Se5Te3Ti3W (#156), under 1 GPa pressure
functional: DFT (PBE)
calculated bandgap: 0.00 eV

AlGa2N4Y (#6), (001) in-plane biaxial strain of -0.8%
functional: HSE06@PBE
calculated direct gap Eg,dir: 3.030 eV

ordered Sn0.375Ge0.375Si0.25 (#156)
functional: GFN1-xTB (tight binding)
Voigt–Reuss–Hill shear modulus: 10.34 GPa
VRH-averaged elastic modulus E: 29.13 GPa
second-order elastic constant C11: 58.80 GPa
second-order elastic constant C12: 51.64 GPa
second-order elastic constant C13: 38.66 GPa
second-order elastic constant C33: 116.7 GPa

Al5BIn2N8 (#156)
functional: MACE-MPA-0 (machine-learned potential)
cell volume per atom: 11.3 A^3/atom

AlHfW (#187), at the lattice parameters of TiWAl
functional: DFT (PBEsol)
DOS at the Fermi level: 0.377 states/eV per atom
average band velocity magnitude at EF: 6.770 10⁵ m/s

O8Sn3Zn2 (#12)
functional: MACE-MPA-0 (machine-learned potential)
cell volume per atom: 12.9 A^3/atom

Cl4PbSn (#166)
functional: MACE-MPA-0 (machine-learned potential)
remark: without LO-TO splitting
highest-frequency Γ mode without LO–TO splitting: 203 1/cm

CoIrNi2Si4 (#6)
functional: MACE-MPA-0 (machine-learned potential)
formation energy per atom: -0.56 eV atom⁻¹

C2GePb (#156)
functional: rev-vdW-DF2
lowest Γ-point phonon frequency excluding acoustic modes (imaginary reported as negative): 51.47 1/cm

GaN4Sc2Y (#166)
functional: r2SCAN meta-GGA
θD from the mean sound velocity: 642.0 K

PtPd2NiGe4 (Pm), -4.5% biaxial strain in the (001) plane, other dimensions held
functional: DFT (PBEsol)
density of states N(E) averaged over approximately EF ± 0.2 eV: 0.295 states/eV per atom
strain energy per atom: 76.92 meV per atom
mean biaxial stress (tension positive): -20.17 GPa

cubic perovskite BaO3Ti, uniaxially strained by -1.2% along [111]
functional: DFT (PBEsol)
strain energy per atom: 1.711 meV per atom
uniaxial stress σ (positive in tension): -3.758 GPa